Simulation summary

* CH3OH* → CH3O* + H* on Ru(10-15) precovered with 1.2 dmbd nm⁻², 1.69 nm² cell, dmbd: 2,3-dimethylbutadiene: rev-vdW-DF2 O-H bond length in the transition state (breaking bond) 1.32 Å, modulus of the imaginary harmonic frequency of the transition structure on a rigid slab 1308 cm⁻¹, net Bader charge of the adsorbate at the transition state -0.30 e, ZPE(TS) − ZPE(reactant state) -0.21 eV